Computed values

H at the (10-12)[1-210] symmetric tilt grain boundary in hcp Ru (one solute atom per 0.69 nm²) was studied in PBEsol (remark: only its sign in r2SCAN was checked against measurements), where its Rice-Wang change in work of separation per solute atom, solute left in its as-cleaved position (negative if embrittling) equals -0.67 eV. ruthenium at the coincidence-lattice interface between the (001) faces of Mo and TiN (one solute per 0.79 nm² of interface, lattice-matched at 8:9 surface cells with a 45° twist, mismatch strain of -0.7% and -0.7% taken up by TiN) was studied in RPBE (remark: the same calculation in r2SCAN missed its lab check; an idealized interface, with no sites tried inside the TiN), where its Rice-Wang change in work of separation per solute atom, solute on the Mo fracture surface (negative if embrittling) equals 0.82 eV. Within RPBE, Cu-doped Σ3 (112)[1-10] symmetric tilt grain boundary of fcc Rh (one impurity atom per 0.71 nm²) (remark: only its sign in r2SCAN was checked against measurements) is found to have a ΔW<sub>sep</sub> per solute atom (Rice-Wang), solute at the most stable site of either fracture surface, negative for embrittlement of -0.47 eV. Within PBEsol, interstitial B at the metastable form of the coincidence interface of Al-terminated θ-CuAl2(001) with N-terminated WC-type TaN(0001) (one solute per 1.08 nm² of interface, lattice-matched at 3:15 surface cells with a 15° twist, mismatch strain of 0.1% and -3.7% taken up by TaN) (remark: the same calculation in r2SCAN missed its lab check; an idealized interface, with no sites tried inside the TaN; the clean interface may be only metastable; a lower structure may exist; the fracture surfaces are metastable; the conductor would break within itself first) is found to have a Rice-Wang strengthening energy per solute atom (positive = strengthening, negative = embrittling), solute remaining on the TaN surface of -2.46 eV. S solute at a Σ27 [1-10](115) symmetric tilt GB in FCC Cu (one impurity atom per 1.00 nm²) was studied in r2SCAN (remark: only its sign was checked against measurements; the fracture surfaces are metastable), where its Rice-Wang change in work of separation per solute atom, solute left in its as-cleaved position (negative if embrittling) equals -1.62 eV and its work of separation with solute minus that without, per area (solute not moved to another surface site after cleavage) equals -0.26 J/m2. Within RPBE, Ti on an Al site at the Σ3 (112)[1-10] symmetric tilt grain boundary of L1_2-ordered Al<sub>3</sub>Sc (one impurity atom per 1.64 nm²) (remark: not checked against measurements; the cut leaves faces that lie above the crystal's plain ones) is found to have a ΔW<sub>sep</sub> per solute atom (Rice-Wang), solute at the most stable site of either fracture surface, negative for embrittlement of 0.31 eV. Within RPBE, F solute atom in the [001]-tilt Σ5 (210) symmetric grain boundary of bcc Mo (one impurity atom per 0.89 nm²) (remark: only its sign in r2SCAN was checked against measurements) is found to have a ΔW<sub>sep</sub> per solute atom (Rice-Wang), solute at the most stable site of either fracture surface, negative for embrittlement of -3.29 eV. F segregant at the Σ3 (112)[1-10] STGB in bcc W (one impurity atom per 0.74 nm²) was studied in RPBE (remark: only its sign in r2SCAN was checked against measurements), where its Rice-Wang change in work of separation per solute atom, solute left in its as-cleaved position (negative if embrittling) equals -4.77 eV. Within r2SCAN, Co at the coincidence boundary between Cu (111) and Ru (0001) (area per solute 0.72 nm², surface cell ratio 13:12, relative rotation 16.1°, residual Ru strain -2.7% / -2.7%) (remark: this method missed its lab check; an idealized interface, with no sites tried inside the Ru; the conductor would break within itself first) is found to have a Rice-Wang change in work of separation per solute atom, solute on the Ru fracture surface (negative if embrittling) of 0.69 eV and a change in work of separation per area for cleavage that leaves the solute on ruthenium of 0.15 J/m2. Within PBEsol, interfacial C in the Cu(111)/SiO<sub>2</sub>(0001) coincidence interface (crystalline SiO<sub>2</sub>, α-quartz structure, O-terminated) (one solute per 0.66 nm² of interface, lattice-matched at 4:1 surface cells with a 0° twist, mismatch strain of 2.8% and 2.8% taken up by SiO<sub>2</sub>) (remark: the same calculation in r2SCAN missed its lab check; an idealized interface, with no sites tried inside the SiO2; a lower, rearranged form isn't counted; the fracture surfaces are metastable; the conductor would break within itself first; the bare oxygen-rich face may have a lower form) is found to have a Rice-Wang change in work of separation per solute atom, solute on the Cu fracture surface (negative if embrittling) of -0.61 eV. Within r2SCAN, Ni-site Cl at the commensurate NiAl(110)/3C-SiC(111) heterointerface, Si-terminated on the SiC side (one solute per 1.16 nm² of interface, lattice-matched at 10:14 surface cells with a 10.9° twist, mismatch strain of 1.4% and -0.6% taken up by SiC) (remark: this method missed its lab check; an idealized interface, with no sites tried inside the SiC) is found to have a Rice-Wang strengthening energy per solute atom (positive = strengthening, negative = embrittling), solute remaining on the NiAl surface of -2.28 eV and a change in interfacial work of separation ΔW<sub>sep</sub> per area, solute on the NiAl side after fracture of -0.32 J/m2. Within RPBE, H interstitial at the Σ5 (310)[001] symmetric tilt grain boundary in CsCl-type IrAl (one impurity atom per 0.85 nm²) (remark: not checked against measurements) is found to have a Rice-Wang change in work of separation per solute atom, solute left in its as-cleaved position (negative if embrittling) of -0.75 eV. S substituting for Co at the coincidence interface of Si-terminated CoSi2(111) with Ti(0001) (area per solute 0.86 nm², surface cell ratio 7:12, relative rotation 10.9°, residual Ti strain -2.2% / -2.2%) was studied in r2SCAN (remark: this method missed its lab check; an idealized interface, with no sites tried inside the Ti; the partner has distorted; the fracture surfaces are metastable; a lower, rearranged form isn't counted; the host has moments that may be an artifact; the interface was relaxed in a higher electronic state; the conductor would break within itself first), where its Rice-Wang change in work of separation per solute atom, solute on the Ti fracture surface (negative if embrittling) equals -4.04 eV and its change in work of separation per area for cleavage that leaves the solute on titanium equals -0.76 J/m2. Cl substitution for Al at the (101)[010] symmetric tilt GB in CuAl<sub>2</sub> (θ phase) (one impurity atom per 0.92 nm²) was studied in r2SCAN (remark: not checked against measurements; a lower structure of the clean boundary exists), where its Rice-Wang change in work of separation per solute atom, solute left in its as-cleaved position (negative if embrittling) equals -1.23 eV, its work of separation with solute minus that without, per area (solute not moved to another surface site after cleavage) equals -0.21 J/m2 and its surface segregation energy from a substitutional site in bulk CuAl<sub>2</sub>, solute left at its as-cleaved site (negative if bound) equals -2.35 eV. As_Si at the (011) twin boundary in C54 TiSi<sub>2</sub> (A = 1.13 nm² per solute, unit cell set with c > b > a) was studied in RPBE (remark: not checked against measurements), where its ΔW<sub>sep</sub> per solute atom (Rice-Wang), solute at the most stable site of either fracture surface, negative for embrittlement equals -1.06 eV. Within r2SCAN, the Pd atom at the Cu/Ta<sub>2</sub>N coincidence interface with Cu(111) parallel to Ta-terminated trigonal Ta<sub>2</sub>N(0001) (one solute per 0.72 nm² of interface, lattice-matched at 13:9 surface cells with a 13.9° twist, mismatch strain of -1.2% and -1.2% taken up by Ta<sub>2</sub>N) (remark: this method missed its lab check; an idealized interface, with no sites tried inside the Ta2N; the conductor would break within itself first) is found to have a Rice-Wang strengthening energy per solute atom (positive = strengthening, negative = embrittling), solute remaining on the Ta<sub>2</sub>N surface of -0.39 eV and a change in interfacial work of separation ΔW<sub>sep</sub> per area, solute on the Ta<sub>2</sub>N side after fracture of -0.09 J/m2. Within r2SCAN, Ag at the coincidence interface of Ru(0001) with β-Si3N4(0001) (one solute atom per 1.58 nm², matched at 25:3 surface cells, rotated by 30°, Si3N4 strained by 2.6% and 2.6%) (remark: this method missed its lab check; an idealized interface, with no sites tried inside the Si3N4; may not be fully relaxed; includes a transfer of charge that parted faces wouldn't have) is found to have a Rice-Wang strengthening energy per solute atom (positive = strengthening, negative = embrittling), solute remaining on the Si<sub>3</sub>N<sub>4</sub> surface of 0.20 eV and a change in interfacial work of separation ΔW<sub>sep</sub> per area, solute on the Si<sub>3</sub>N<sub>4</sub> side after fracture of 0.02 J/m2. Co at the coincidence boundary between Cu (111) and Ti (0001) (area per solute 0.66 nm², surface cell ratio 4:3, relative rotation 30°, residual Ti strain -0.6% / -0.6%) was studied in r2SCAN (remark: this method missed its lab check; an idealized interface, with no sites tried inside the Ti; the conductor would break within itself first), where its Rice-Wang change in work of separation per solute atom, solute on the Ti fracture surface (negative if embrittling) equals 0.38 eV and its change in work of separation per area for cleavage that leaves the solute on titanium equals 0.09 J/m2. Within PBEsol, a Zr_Ni substitutional defect at the Σ9 (221)[1-10] symmetric tilt GB in NiAl (CsCl type) (one impurity atom per 0.74 nm²) (remark: not checked against measurements; a lower, rearranged form isn't counted; the cut leaves faces that lie above the crystal's plain ones) is found to have a Rice-Wang change in work of separation per solute atom, solute left in its as-cleaved position (negative if embrittling) of -1.19 eV. Within r2SCAN, F interstitial at the coincidence-site-lattice interface between tetragonal WSi<sub>2</sub>(110) and Ti-terminated TiN(111) (one solute per 0.71 nm² of interface, lattice-matched at 4:9 surface cells with a 0.2° twist, mismatch strain of 1.2% and 0.4% taken up by TiN) (remark: this method missed its lab check; an idealized interface, with no sites tried inside the TiN; the conductor would break within itself first) is found to have a Rice-Wang strengthening energy per solute atom (positive = strengthening, negative = embrittling), solute remaining on the WSi<sub>2</sub> surface of -2.50 eV and a change in interfacial work of separation ΔW<sub>sep</sub> per area, solute on the WSi<sub>2</sub> side after fracture of -0.57 J/m2. Cl on a Si site at the Σ5 (310)[001] symmetric tilt grain boundary of CaF2-type NiSi<sub>2</sub> (one impurity atom per 0.92 nm²) was studied in r2SCAN (remark: not checked against measurements; the fracture surfaces are metastable; the cut leaves faces that lie above the crystal's plain ones), where its ΔW<sub>sep</sub> per solute atom (Rice-Wang), solute at the most stable site of either fracture surface, negative for embrittlement equals -2.36 eV, its ΔW<sub>sep</sub> (solute at its lowest-energy fracture-surface site) equals -0.41 J/m2 and its FS segregation energy of the solute from a substitutional site in bulk NiSi<sub>2</sub>, minimum-energy site on either fracture surface (negative = bound) equals -4.21 eV. Al substituting for Ti at the coincidence interface of C54 TiSi2(001) with Ta-terminated WC-type TaN(0001) (1 solute per 1.38 nm², 7:19 surface-cell coincidence, twist 4.2°, TaN strain -1.2% and -1.8%, axes set so that a < b < c) was studied in PBEsol (remark: the same calculation in r2SCAN missed its lab check; an idealized interface, with no sites tried inside the TaN; the conductor would break within itself first), where its Rice-Wang strengthening energy per solute atom (positive = strengthening, negative = embrittling), solute remaining on the TaN surface equals 0.09 eV. Mg at the coincidence interface of Al(111) with Ti-terminated TiN(111) (one solute atom per 0.90 nm², matched at 13:12 surface cells, rotated by 16.1°, TiN strained by -1.7% and -1.7%) was studied in PBEsol (remark: the same calculation in r2SCAN missed its lab check; an idealized interface, with no sites tried inside the TiN; the fracture surfaces are metastable; the conductor would break within itself first), where its Rice-Wang strengthening energy per solute atom (positive = strengthening, negative = embrittling), solute remaining on the TiN surface equals -0.35 eV. Ru-site S at the commensurate RuAl(110)/3C-SiC(111) heterointerface, Si-terminated on the SiC side (one solute per 1.64 nm² of interface, lattice-matched at 13:20 surface cells with a 16.1° twist, mismatch strain of 0.8% and -1.3% taken up by SiC) was studied in PBEsol (remark: the same calculation in r2SCAN missed its lab check; an idealized interface, with no sites tried inside the SiC; includes a transfer of charge that parted faces wouldn't have), where its Rice-Wang strengthening energy per solute atom (positive = strengthening, negative = embrittling), solute remaining on the SiC surface equals -2.51 eV. Within PBEsol, S substituting for Al at the Σ5 (310)[001] symmetric tilt grain boundary in CsCl-type RuAl (one solute atom per 0.84 nm²) (remark: not checked against measurements) is found to have a ΔW<sub>sep</sub> per solute atom (Rice-Wang), solute at the most stable site of either fracture surface, negative for embrittlement of -0.86 eV. S substituting for Cu at the coincidence interface of Al-terminated θ-CuAl2(001) with TiN(001) (one solute per 0.72 nm² of interface, lattice-matched at 1:4 surface cells with a 0° twist, mismatch strain of 0.3% and 0.3% taken up by TiN) was studied in PBEsol (remark: the same calculation in r2SCAN missed its lab check; an idealized interface, with no sites tried inside the TiN), where its Rice-Wang strengthening energy per solute atom (positive = strengthening, negative = embrittling), solute remaining on the CuAl<sub>2</sub> surface equals -1.60 eV. Within RPBE+D4, the Cu(111)/double-layer graphene coincidence interface containing H (solute coverage of one atom per 0.66 nm², surface unit cells matched 12:13, relative rotation 16.1°, -1.5% and -1.5% strain on graphene) (remark: the same calculation in r2SCAN missed its lab check; an idealized interface, with no sites tried inside the graphene) is found to have a Rice-Wang work-of-separation change ΔW<sub>sep</sub> per segregated atom ending up on the exposed graphene (positive if strengthening) of 1.66 eV. Within RPBE, W_Si at the Σ11 (113)[1-10] symmetric tilt grain boundary in CaF2-type CoSi<sub>2</sub> (one impurity atom per 0.94 nm²) (remark: not checked against measurements; the fracture surfaces are metastable) is found to have a ΔW<sub>sep</sub> per solute atom (Rice-Wang), solute at the most stable site of either fracture surface, negative for embrittlement of -0.32 eV. Within RPBE, interstitially dissolved F at the (110) twin boundary in NiSi of MnP type (one impurity atom per 0.68 nm²) (remark: not checked against measurements; the fracture surfaces are metastable) is found to have a Rice-Wang change in work of separation per solute atom, solute left in its as-cleaved position (negative if embrittling) of -3.50 eV. F segregant at the Ta-terminated Mo(110)/WC-type TaN(0001) coincidence interface (one solute per 1.05 nm² of interface, lattice-matched at 15:14 surface cells with a 0.4° twist, mismatch strain of 1.4% and -0.7% taken up by TaN) was studied in RPBE (remark: the same calculation in r2SCAN missed its lab check; an idealized interface, with no sites tried inside the TaN), where its Rice-Wang change in work of separation per solute atom, solute on the Mo fracture surface (negative if embrittling) equals -3.66 eV. interstitial N at the coincidence interface of tetragonal MoSi2(110) with Ru(0001) (area per solute 1.24 nm², surface cell ratio 7:19, relative rotation 4.2°, residual Ru strain 1.6% / 1.3%) was studied in RPBE (remark: the same calculation in r2SCAN missed its lab check; an idealized interface, with no sites tried inside the Ru; the conductor would break within itself first), where its Rice-Wang strengthening energy per solute atom (positive = strengthening, negative = embrittling), solute remaining on the MoSi<sub>2</sub> surface equals -1.95 eV. Within RPBE, zinc at the coincidence interface joining Cu(111) to bcc Ta(110) (area per solute 0.78 nm², surface cell ratio 14:10, relative rotation 10.2°, residual Ta strain 3.1% / -2.7%) (remark: the same calculation in r2SCAN missed its lab check; an idealized interface, with no sites tried inside the Ta; the conductor would break within itself first) is found to have a Rice-Wang change in work of separation per solute atom, solute on the Cu fracture surface (negative if embrittling) of -0.10 eV.